DFT results

CoNiTa (I4mm) by EAM (force field) (remark: doubtful: it relaxed to a cell whose proportions differ from the given one's by over 8%) => lowest ω_opt(Γ) (< 0 if imaginary) 172.1 cm⁻¹